First-principles data

Crystal & System & Method & Remark & E$_{seg}$ at the most favorable segregation site, relative to a substitutional site in bulk Al (negative if bound) [eV] \\
\hline
magnesium at the [1$\bar{1}$0] tilt Σ11 (332) symmetric coincidence-site-lattice grain boundary in FCC Al & Γ = 1/1.12 atoms/nm² & RPBE & the same calculation in r2SCAN missed its lab check & -0.23 \\